Formula & System & Theory & Remark & Result \\
\hline
In-Zn-O in the amorphous phase (In:Zn at. ratio 5:1) & In atom (bonded to 6 O; 3.83 Å from the defect) at an O vacancy (charge 0; the missing O was bonded to 3 In; nearest metals In at 1.5 Å, In at 1.9 Å, In at 2.7 Å, In at 2.8 Å and Zn at 2.9 Å) & HSE06 on r2SCAN geometries & such values missed their lab check, which had only other elements; a learned potential made the glass; the sign means little, as η is near 1 & C_Q(¹¹⁵In) 184 MHz \\
amorphous In-Ga oxide (In:Ga = 1:1) & In atom (with a share of the trapped electrons; neighbours O at 2.03, 2.11 and 2.27 Å; nearest metal In at 2.73 Å; 4.74 Å from the defect) at interstitial H (charge -1; as a hydroxyl; nearest metals Ga at 2.4 Å, Ga at 2.6 Å, Ga at 2.6 Å, In at 2.7 Å and In at 3.4 Å) & HSE06 on r2SCAN geometries & such values missed their lab check, which had only other elements; a learned potential made the glass; metals trap two of the electrons, and in HSE06 such forms are almost never as stable as charge +1 & C_Q(¹¹⁵In) 344 MHz; η (EFG) 0.62 \\
In-Ga-O in the amorphous phase (In:Ga at. ratio 1:5) & In atom (bonded to 5 O at 2.09 to 2.20 Å), defect-free quenched configuration #8 & DFT-r2SCAN & such values missed their lab check, which had only other elements; a learned potential made the glass; the sign means little, as η is near 1 & C_Q(¹¹⁵In) 243 MHz; η (EFG) 0.91 \\
amorphous oxide with a metal composition of In:Ga:Zn = 2:3:1 & In atom (bonded to 6 O; 3.54 Å from the defect) at interstitial H (charge -1; as H on metal; nearest metals Ga at 1.7 Å, Zn at 1.8 Å, Ga at 2.7 Å, Ga at 3.1 Å and In at 3.2 Å) & LAK on r2SCAN geometries & such values missed their lab check, which had only other elements; a learned potential made the glass; usually not the lowest form at this charge & C_Q(¹¹⁵In) -234 MHz \\
amorphous oxide with a metal composition of In:Ga:Zn = 3:2:1 & In atom (bonded to 6 O; 3.29 Å from the defect) at an O vacancy with one H 3.5 Å away (charge -1; as H on metal; the missing O was bonded to 1 Ga and 3 Zn; the metals nearest to the vacant site are Zn at 1.5 Å, Ga at 1.7 Å, Zn at 2.0 Å, In at 3.3 Å and Ga at 3.5 Å) & HSE06 on r2SCAN geometries & such values missed their lab check, which had only other elements; a learned potential made the glass; metals trap two of the electrons, and in HSE06 such forms are almost never as stable as charge +1 & C_Q(¹¹⁵In) 196 MHz \\
amorphous oxide with a metal composition of In:Ga:Zn = 2:1:3 & In atom (bonded to 5 O; to 6 O without the defect; 2.04 Å from the defect) at an O vacancy (charge 0; the missing O was bonded to 1 In, 1 Ga and 2 Zn; nearest metals Zn at 1.6 Å, Zn at 1.6 Å, In at 2.0 Å, Ga at 2.3 Å and Zn at 3.3 Å) & HSE06 on r2SCAN geometries & such values missed their lab check, which had only other elements; a learned potential made the glass & C_Q(¹¹⁵In) 276 MHz \\
In-Ga-O in the amorphous phase (In:Ga at. ratio 1:2) & In atom (bonded to 5 O; 2.95 Å from the defect) at interstitial H (charge -1; as H on metal; nearest metals In at 1.8 Å, Ga at 2.3 Å, Ga at 2.5 Å, In at 3.0 Å and In at 3.1 Å) & LAK on r2SCAN geometries & such values missed their lab check, which had only other elements; a learned potential made the glass; usually not the lowest form at this charge; the sign means little, as η is near 1 & C_Q(¹¹⁵In) 305 MHz \\
In-Zn-O in the amorphous phase (In:Zn at. ratio 1:1) & In atom (bonded to 5 O at 2.05 to 2.27 Å), defect-free quenched configuration #6 & DFT-r2SCAN & such values missed their lab check, which had only other elements; a learned potential made the glass & C_Q(¹¹⁵In) -301 MHz; η (EFG) 0.70 \\
amorphous In-Ga oxide (In:Ga = 2:1) & In atom (bonded to 6 O; 3.60 Å from the defect) at an O vacancy holding one H (charge -1; as H on metal; the missing O was bonded to 1 In and 2 Ga; nearest metals In at 1.7 Å, Ga at 1.9 Å, Ga at 2.4 Å, In at 3.2 Å and Ga at 3.4 Å) & LAK on r2SCAN geometries & such values missed their lab check, which had only other elements; a learned potential made the glass; it may ionize in a larger cell; metals trap two of the electrons, and in HSE06 such forms are almost never as stable as charge +1 & C_Q(¹¹⁵In) 318 MHz \\
amorphous InGaZnO4 generated with a cooling rate of 270 K/ps & In atom (bonded to 6 O; 3.76 Å from the defect) (the lower in coupling of 2 such) at an O vacancy with one H 4.6 Å away (charge +1; as H on metal; the missing O was bonded to 1 In and 3 Zn; the metals nearest to the vacant site are Zn at 1.9 Å, Zn at 2.3 Å, In at 2.6 Å, Zn at 2.9 Å and Ga at 3.2 Å) & LAK on r2SCAN geometries & such values missed their lab check, which had only other elements; a learned potential made the glass; includes a lasting rearrangement of the glass; the sign means little, as η is near 1 & C_Q(¹¹⁵In) -201 MHz \\
amorphous In-Ga-Zn oxide (In:Ga:Zn = 3:1:2) & In atom (bonded to 5 O; 3.03 Å from the defect) at an O vacancy (charge +2; the missing O was bonded to 3 In; nearest metals In at 2.5 Å, In at 2.6 Å, In at 3.0 Å, Zn at 3.2 Å and Zn at 3.4 Å) & HSE06 on r2SCAN geometries & such values missed their lab check, which had only other elements; a learned potential made the glass & C_Q(¹¹⁵In) 463 MHz \\
amorphous In-Zn oxide (In:Zn = 1:2) & In atom (bonded to 6 O; 4.00 Å from the defect) at an O vacancy holding one H (charge +1; as H on metal; the missing O was bonded to 2 In and 2 Zn; nearest metals Zn at 1.9 Å, In at 2.1 Å, In at 2.2 Å, Zn at 2.7 Å and Zn at 3.4 Å) & LAK on r2SCAN geometries & such values missed their lab check, which had only other elements; a learned potential made the glass; includes a lasting rearrangement of the glass & C_Q(¹¹⁵In) 288 MHz \\